Crystal, Symmetry, Case, Functional, Remark, Magnetization M [μB per atom]
MnFe2PtNi2, P4mm, +2% biaxial strain in the (001) plane, DFT-LDA, doubtful, 0.00